We ran r2SCAN+rVV10 on MgZnSe2 (space group Pmn21) and found that its spontaneous polarisation is 54.2 μC/cm2, its upper bound on the polarization switching barrier is 119 meV/atom, its upper bound to the double-well depth of the polar distortion is 119 meV/atom, its upper bound on the theoretical polarization switching field is 29.3 MV/cm and its energy of the nonpolar reference structure relative to the polar phase is 119 meV/atom. When BaCa2WN4 (space group Pmn21) is calculated with r2SCAN meta-GGA, the spontaneous polarisation is 83.0 μC/cm2, the upper bound on the polarization switching barrier is 166 meV/atom, the upper bound to the double-well depth of the polar distortion is 166 meV/atom, the upper bound on the theoretical polarization switching field is 46.7 MV/cm and the energy of the nonpolar reference structure relative to the polar phase is 166 meV/atom. Experimentally, Li(H2SeO3)(HSeO3) (Pc) has a spontaneous polarisation of 15 μC/cm² (saturation value, along polar axis). We ran r2SCAN meta-GGA on lithium trihydrogen selenite (Li(H2SeO3)(HSeO3)) (space group Pc) and found that its spontaneous polarisation is 20.0 μC/cm2, its upper bound on the polarization switching barrier is 21.1 meV/atom, its upper bound to the double-well depth of the polar distortion is 6.3 meV/atom, its upper bound on the theoretical polarization switching field is 61.1 MV/cm and its energy of the nonpolar reference structure relative to the polar phase is 6.3 meV/atom. We ran r2SCAN meta-GGA on InGaN2 (space group Pmc21) and found that its spontaneous polarisation is 119 μC/cm2, its upper bound on the polarization switching barrier is 216 meV/atom, its upper bound to the double-well depth of the polar distortion is 216 meV/atom, its upper bound on the theoretical polarization switching field is 37.3 MV/cm and its energy of the nonpolar reference structure relative to the polar phase is 216 meV/atom. When Zn3Ga2Se6 (space group R3) is calculated with r2SCAN meta-GGA, the spontaneous polarisation is 57.5 μC/cm2, the upper bound on the polarization switching barrier is 137 meV/atom, the upper bound to the double-well depth of the polar distortion is 137 meV/atom, the upper bound on the theoretical polarization switching field is 39.3 MV/cm and the energy of the nonpolar reference structure relative to the polar phase is 137 meV/atom. When Sc3InS6 (space group R3) is calculated with r2SCAN meta-GGA, the spontaneous polarisation is 60.1 μC/cm2, the upper bound on the polarization switching barrier is 151 meV/atom, the upper bound to the double-well depth of the polar distortion is 151 meV/atom, the upper bound on the theoretical polarization switching field is 29.8 MV/cm and the energy of the nonpolar reference structure relative to the polar phase is 151 meV/atom. When Mg2InNbO6 (space group R3) is calculated with r2SCAN meta-GGA, the spontaneous polarisation is 87.3 μC/cm2, the upper bound on the polarization switching barrier is 87.2 meV/atom, the upper bound to the double-well depth of the polar distortion is 53.9 meV/atom, the upper bound on the theoretical polarization switching field is 54.4 MV/cm and the energy of the nonpolar reference structure relative to the polar phase is 53.9 meV/atom. We ran r2SCAN+rVV10 on Mg4CdTe5 (space group P3m1) and found that its spontaneous polarisation is 43.6 μC/cm2, its upper bound on the polarization switching barrier is 98.0 meV/atom, its upper bound to the double-well depth of the polar distortion is 98.0 meV/atom, its upper bound on the theoretical polarization switching field is 26.4 MV/cm and its energy of the nonpolar reference structure relative to the polar phase is 98.0 meV/atom. We ran r2SCAN+rVV10 on Mg3Ga2Se6 (space group R3) and found that its spontaneous polarisation is 53.0 μC/cm2, its upper bound on the polarization switching barrier is 84.4 meV/atom, its upper bound to the double-well depth of the polar distortion is 74.9 meV/atom, its upper bound on the theoretical polarization switching field is 33.7 MV/cm and its energy of the nonpolar reference structure relative to the polar phase is 74.9 meV/atom. We ran r2SCAN meta-GGA on SrBi2ZrO6 (space group R3) and found that its spontaneous polarisation is 108 μC/cm2, its upper bound on the polarization switching barrier is 189 meV/atom, its upper bound to the double-well depth of the polar distortion is 17.6 meV/atom, its upper bound on the theoretical polarization switching field is 67.4 MV/cm and its energy of the nonpolar reference structure relative to the polar phase is 17.6 meV/atom. When ScAl3N4 (space group Cm) is calculated with r2SCAN meta-GGA, the spontaneous polarisation is 121 μC/cm2, the upper bound on the polarization switching barrier is 231 meV/atom, the upper bound to the double-well depth of the polar distortion is 70.1 meV/atom, the upper bound on the theoretical polarization switching field is 109 MV/cm and the energy of the nonpolar reference structure relative to the polar phase is 70.1 meV/atom. When BaSrMgAsP (space group Cmc21) is calculated with r2SCAN+rVV10, the spontaneous polarisation is 9.8 μC/cm2, the upper bound on the polarization switching barrier is 80.2 meV/atom, the upper bound to the double-well depth of the polar distortion is 80.2 meV/atom, the upper bound on the theoretical polarization switching field is 80.9 MV/cm and the energy of the nonpolar reference structure relative to the polar phase is 80.2 meV/atom. We ran r2SCAN meta-GGA on Ge2Nb2O7 (space group P21) and found that its spontaneous polarisation is 34.6 μC/cm2, its upper bound on the polarization switching barrier is 59.7 meV/atom, its upper bound to the double-well depth of the polar distortion is -3.8 meV/atom, its upper bound on the theoretical polarization switching field is 137 MV/cm and its energy of the nonpolar reference structure relative to the polar phase is 11.8 meV/atom. We ran r2SCAN meta-GGA on BaZn2Si2O7 (space group Cmcm) and found that its spontaneous polarisation is 0.0 μC/cm2. When Ca2P2O7 (space group C2/m) is calculated with r2SCAN meta-GGA, the spontaneous polarisation is 0.0 μC/cm2. We ran r2SCAN+U on WP3O9 (space group Cc) and found that its spontaneous polarisation is 0.0 μC/cm2, its upper bound on the polarization switching barrier is 4.0 meV/atom, its upper bound to the double-well depth of the polar distortion is 4.0 meV/atom and its energy of the nonpolar reference structure relative to the polar phase is 4.0 meV/atom.